Simulation summary

DFT-r2SCAN run on α-quartz SiO2 (space group P3221), S on O's site next to Zr on Si's site, charge 0 (remark: such values missed their lab check) finished: initial-state O 1s binding-energy shift from the perfect crystal (one atom 3.6 Å from the defect's centre) = -0.03 eV, initial-state O 1s binding-energy shift from the perfect crystal (one atom 3.8 Å from the defect's centre, the lower in value of 2 sorts there) = -0.16 eV, initial-state O 1s binding-energy shift from the perfect crystal (one atom 3.8 Å from the defect's centre, the higher in value of 2 sorts there) = -0.06 eV, initial-state Si 2p binding-energy shift from the perfect crystal (one atom 3.8 Å from the defect's centre) = -0.01 eV, initial-state Si 2p binding-energy shift from the perfect crystal (one atom 3.9 Å from the defect's centre) = -0.15 eV, initial-state O 1s binding-energy shift from the perfect crystal (one atom 3.9 Å from the defect's centre) = -0.17 eV